First-principles data

formula  system  theory  calculated largest energy gap near the Fermi level [eV]  calculated E_LUMO − E_HOMO [eV]
anhydrous sodium sulfate-III  neutral vacant oxygen site (Va_O) (3-fold site), supercell size: 28 atoms  HSE06@PBE  5.892  5.892